Computed values

Compound	Space group	Case	Theory	a-axis length [angstrom]	b lattice parameter [angstrom]	Cell parameter along the c axis [angstrom]	ρ<sub>calc</sub> [g/cm^3]	Mean distance to the closest neighbouring atom [angstrom]	Minimum distance from S to its nearest neighbors [angstrom]
Pb<sub>3</sub>SnS<sub>4</sub>	#65	P = 6 GPa	DFT (PBEsol)	8.065	11.40	4.030	7.787	2.830	2.810